First-principles data

When tetragonal Ba2Y2Sc6Zn2In2O3 (I4/mmm, #139) is calculated with r²SCAN, the crystal density is 5.00 g cm⁻³, the crystal binding energy relative to isolated atoms is 4.44 eV atom⁻¹ and the DOS(EF) is 0.486 per eV per atom.